Computed values

Task: estimate the PBE+D3(BJ) result for gamma-HAlO₂ in Cmc2₁, #36 ((010) plane strained biaxially by +1.6%) (remark: doubtful).
Answer: directionally averaged hole effective mass (harmonic mean) 1.120 m_e